Calculated properties

formula  symmetry  system  method  remark  log10 of the solubility in I atoms per host atom (100 °C)  log10 of the solubility in I atoms per host atom (400 °C)  log10 of the solubility in I atoms per host atom (800 °C)
Ru1 Si1  Pm-3m  I in an interstitial position, I kicks out one Si and occupies its site, I2 partial pressure of 1 bar, neglecting compound formation  r²SCAN  not checked against measurements; the small cell strains the interstitial, raising its energy  -173.0  -97.7  -62.7
Al3 Ti1  I4/mmm  I in an interstitial position, I kicks out one Al and occupies its site, I2 partial pressure of 1 bar, neglecting compound formation  r²SCAN+rVV10 on rescaled r²SCAN geometries  not checked against measurements; the lowest interstitial has a host atom off its site, which may take a high barrier to reach; a lower, broken-up form of the interstitial isn't counted  -71.6  -41.9  -28.0